Computed values

Q: What does PBEsol give for orthorhombic MgTa₂Se₂S₂ in Pnnm?
A: The GH is 53.27 GPa, the VRH Young's modulus is 132.3 GPa, the frequency of the highest optical mode at Γ in the computed cell is 422.3 cm⁻¹, the excess enthalpy over a mechanical mixture of Pnnm MgTa₂S₄ and Pnnm MgTa₂Se₄ is 7.105 meV atom⁻¹, the VRH Poisson's ratio is 0.242 and the longitudinal sound velocity vl (polycrystalline) is 4.530 km s⁻¹.

Task: estimate the r²SCAN result for monoclinic InAl₃P₂As₂ in Cm.
Answer: GH 43.67 GPa, VRH Young's modulus 110.4 GPa, VRH Poisson's ratio 0.264, empirical Vickers hardness estimate 6.594 GPa, longitudinal sound velocity vl (polycrystalline) 6.065 km s⁻¹ and vt (polycrystal) 3.436 km s⁻¹